With HSE06 hybrid DFT, we obtain for Ca2MgZnAs2Cl2 (space group R3m) a ΔH_f of -1.5 eV per atom. Calculations on GeTa2O6 (space group C2/c) with r2SCAN meta-GGA yield a ΔH_f of -2.7 eV per atom. With r2SCAN meta-GGA, we obtain for Co7Rh (space group No. 225) a ΔH_f of 0.0 eV per atom. With r2SCAN meta-GGA, we obtain for YGaO2 (space group No. 11) a ΔH_f of -2.6 eV per atom. Calculations on NbBi2Sb (space group P-1) with r2SCAN+rVV10 yield a ΔH_f of -0.1 eV per atom. With r2SCAN meta-GGA, we obtain for SrY2SnTe2 (space group No. 164) a ΔH_f of -1.5 eV per atom. With r2SCAN meta-GGA, we obtain for GeSi2O2 (space group No. 5) a ΔH_f of -1.7 eV per atom. Calculations on BaZrO2 (space group No. 123) with r2SCAN meta-GGA yield a ΔH_f of -2.9 eV per atom. With r2SCAN meta-GGA, we obtain for Ge3N4 (space group P-3m1) a ΔH_f of -0.1 eV per atom. Experiment gives Ge3N4 (phase not stated) a formation enthalpy of -65.3 kJ/mol (298 K). Calculations on Sc2S3 (space group R-3c) with r2SCAN meta-GGA yield a ΔH_f of -2.2 eV per atom. Experimentally, Sc2S3 (Fddd) has a formation enthalpy of -1171.5 kJ/mol (298 K). Calculations on Sr3NiO4 (space group No. 47) with r2SCAN+U yield a ΔH_f of -2.5 eV per atom. Calculations on Nb3Ag5 (space group No. 11) with r2SCAN meta-GGA yield a ΔH_f of 0.0 eV per atom. Calculations on Sn3Si3Bi (space group P21/c) with r2SCAN meta-GGA yield a ΔH_f of 0.1 eV per atom. Calculations on Mg6Ga2O9 (space group No. 166) with r2SCAN meta-GGA yield a ΔH_f of -2.7 eV per atom. Calculations on Sr2FeCo2NiP4 (space group No. 115) with r2SCAN meta-GGA yield a ΔH_f of -0.8 eV per atom. Calculations on Ru3Bi5 (space group No. 2) with r2SCAN+rVV10 yield a ΔH_f of 0.1 eV per atom. Calculations on MgAg4Bi2 (space group No. 166) with r2SCAN+rVV10 yield a ΔH_f of 0.0 eV per atom. Calculations on Y2NiSnSe6 (space group P21/c) with r2SCAN meta-GGA yield a ΔH_f of -1.2 eV per atom. With r2SCANh, we obtain for HfTaN3 (space group No. 148) a ΔH_f of -1.5 eV per atom. Calculations on Sc3AlCrN5 (space group No. 160) with r2SCAN meta-GGA yield a ΔH_f of -1.7 eV per atom. Calculations on Sc2MoN (space group No. 129) with r2SCAN meta-GGA yield a ΔH_f of -1.1 eV per atom. Calculations on Sc2CHF (space group No. 156) with r2SCAN+D4 yield a ΔH_f of -1.7 eV per atom. Calculations on Ru2CuSn (space group No. 143) with r2SCAN meta-GGA yield a ΔH_f of 0.0 eV per atom. Calculations on Cu2Fe3CrO8 (space group No. 17) with r2SCAN meta-GGA yield a ΔH_f of -1.5 eV per atom.